Calculated properties

a rearranged form of bare β-Si3N4(0001), after adsorbing 2.7 Cl per nm² (1.50 nm² cell) was studied in rev-vdW-DF2//r2SCAN+rVV10 (remark: a rebuilt layer, which a real surface needn't reach), where its shift of the vacuum level from the unmodified surface (against the potential deep in the slab) equals 0.21 eV. hexagonal La2O3(0001) with 0.8 HBr nm⁻² adsorbed on the initially clean surface (1.20 nm² supercell) was studied in rev-vdW-DF2//r2SCAN+rVV10, where its shift of the vacuum level from the unmodified surface (against the potential deep in the slab) equals 0.40 eV.